Calculated properties

bare molybdenum(110), MoCl5 adsorbed on a full inhibitor layer of isopropanol (bound by iPrOH → C3H7O* + ½ H2; 3.9 per nm²), 1.54 nm² periodic slab model by transition-state theory on r2SCAN+rVV10 (remark: not checked against measurements; the inhibitors move aside, over an unknown barrier; with estimated vibrations) => Arrhenius activation energy of molecular desorption (400 °C) 4.82 eV, log10 of the prefactor of molecular desorption in s⁻¹ (400 °C) 18.1, log10 of the rate constant of molecular desorption in s⁻¹ (250 °C) -28.4, log10 of the rate constant of molecular desorption in s⁻¹ (400 °C) -18.1, log10 of the rate constant of molecular desorption in s⁻¹ (550 °C) -11.5
amorphous SiO₂ film surface with an areal OH density of 4.1/nm², 1,3-diisopropylimidazol-2-ylidene adsorbed, 1.45 nm² periodic slab model by transition-state theory on ωB97M-V//r2SCAN+rVV10 (remark: not checked against measurements; one patch of a glass that a learned potential made; the slab has a lower form) => Arrhenius activation energy of molecular desorption (250 °C) 1.51 eV, log10 of the rate constant of molecular desorption in s⁻¹ (150 °C) 0.3, log10 of the rate constant of molecular desorption in s⁻¹ (250 °C) 3.8, log10 of the rate constant of molecular desorption in s⁻¹ (350 °C) 6.1, log10 of the rate constant of molecular desorption in s⁻¹ (450 °C) 7.8
β-Si₃N₄(0001) with 6.0 OH/nm² and 6.0 NH/nm², tricarbonyl(trimethylenemethane)ruthenium adsorbed, 1.50 nm² periodic slab model by transition-state theory on r2SCAN+rVV10 (remark: not checked against measurements; the slab has a lower form) => Arrhenius activation energy of molecular desorption (250 °C) 0.55 eV, log10 of the prefactor of molecular desorption in s⁻¹ (250 °C) 17.3, log10 of the rate constant of molecular desorption in s⁻¹ (150 °C) 10.7, log10 of the rate constant of molecular desorption in s⁻¹ (250 °C) 12.0, log10 of the rate constant of molecular desorption in s⁻¹ (350 °C) 12.8
amorphous HfO₂ film surface with an areal OH density of 6.7/nm², (cyclopentadienyl)tris(dimethylamido)hafnium adsorbed on a full inhibitor layer of butyltrihydroxysilane (bound by Si(nBu)(OH)3 + OH* → SiC4H11O3* + H2O; 4.2 per nm²), less one molecule per cell,, 1.19 nm² periodic slab model by transition-state theory on ωB97M-V//r2SCAN+rVV10 (remark: not checked against measurements; one patch of a glass that a learned potential made; the reference layer relaxed to a lower form; with estimated vibrations) => Arrhenius activation energy of molecular desorption (250 °C) 0.97 eV, log10 of the rate constant of molecular desorption in s⁻¹ (150 °C) 7.5, log10 of the rate constant of molecular desorption in s⁻¹ (250 °C) 9.7, log10 of the rate constant of molecular desorption in s⁻¹ (350 °C) 11.2